[DD-RSH-CAM] trigonal lithium metaniobate, B substitutional on O (remark: a further charge may be stable): highest stable charge = 5 e, lowest stable charge = -3 e
[HSE06-D3(BJ)//r2SCAN+rVV10] clean Si(001)-2×1 whose outermost atomic layer is Sb, reaction Bi (adatom) + Sb (top layer) → Bi (top layer) + Sb (adatom) (incorporation of an adatom), 2.36 nm² cell (remark: not checked against measurements; includes a rearrangement of the surface): incorporation energy (negative if favourable) = 0.20 eV
[PBEsol ΔSCF on r2SCAN+rVV10 geometries] (2×2)-O_hcp/Ru(0001) at θ_O = 0.25, Cl atom (bonded to Si; one of 2 alike) of intact adsorbed Si(nPr)Cl3, coverage 0.99 per nm² (remark: not checked against measurements; at best metastable, as a reacted form is lower; the hole is probably overscreened in this small cell; a charge-transfer final state, so the main line may lie higher): core-level Cl 2p3/2 binding-energy shift (relative to Cl bonded to Si in gaseous Si(nPr)Cl3, after adding the adsorbate-free surface's work function) = -0.58 eV
[LDA] wurtzite GaN doped with 8.33% B on the cation sites, (0001) film at -1% biaxial strain, one quasi-random Ga44B4N48 cell, uniform polarization reversal through the layered hexagonal structure: spontaneous polarization (half the charge switched along c) = 144.9 μC/cm²